r2SCAN run on LiNbO3-type zinc metastannate, biaxial ε∥ = +2%, (11-20) plane finished: relative change in the (11-20) interplanar spacing = -1.692 %
r2SCAN run on Hf2Mn3Ir in R-3m, -1% biaxial strain in the (11-20) plane (remark: not the ground state) finished: relative change in the (11-20) interplanar spacing = 0.522 %
r²SCAN+rVV10 run on GeBi2SeTe3 in R3m, No. 160, biaxial ε∥ = +2.4%, (11-20) plane finished: relative change in the (11-20) interplanar spacing = -1.239 %
r2SCAN run on RaSr2Se3 in P-3m1, No. 164, biaxial ε∥ = +1%, (11-20) plane finished: relative change in the (11-20) interplanar spacing = -0.676 %
r2SCAN run on α-tantalum hemicarbide in P-3m1, No. 164, biaxial ε∥ = +1.6%, (11-20) plane finished: relative change in the (11-20) interplanar spacing = -0.985 %
r2SCAN run on rhombohedral antimony in R-3m, No. 166, biaxial ε∥ = +1%, (11-20) plane finished: relative change in the (11-20) interplanar spacing = -0.550 %
r2SCAN run on IGZO in R3m, No. 160, biaxial ε∥ = -2%, (11-20) plane finished: relative change in the (11-20) interplanar spacing = 2.240 %
HSE06 run on ordered Cd0.2Zn0.8S0.6Te0.4 in R3m, No. 160, biaxial ε∥ = +0.75%, (11-20) plane finished: relative change in the (11-20) interplanar spacing = -0.601 %
r2SCAN run on ordered Cd0.2Zn0.8Se0.8Te0.2 in R3m, No. 160, biaxial ε∥ = +0.8%, (11-20) plane finished: relative change in the (11-20) interplanar spacing = -0.607 %
r2SCAN run on CrSnO2 in P63/mmc, No. 194, biaxial ε∥ = +1.5%, (11-20) plane finished: relative change in the (11-20) interplanar spacing = -1.085 %
r2SCAN run on Ga4In2PSb5 in P3m1, No. 156, biaxial ε∥ = +1.2%, (11-20) plane finished: relative change in the (11-20) interplanar spacing = -0.764 %
r2SCAN run on zinc sulphide in P3m1, No. 156, biaxial ε∥ = +2%, (11-20) plane finished: relative change in the (11-20) interplanar spacing = -1.429 %
r2SCAN run on TeO3 in R-3c, -3% biaxial strain in the (11-20) plane finished: relative change in the (11-20) interplanar spacing = 1.017 %
r2SCAN run on GaBr2I in P63/mmc, No. 194, biaxial ε∥ = -1.5%, (11-20) plane finished: relative change in the (11-20) interplanar spacing = 3.851 %
r2SCAN run on wurtzite InP in P63mc, -0.8% biaxial strain in the (11-20) plane finished: relative change in the (11-20) interplanar spacing = 0.588 %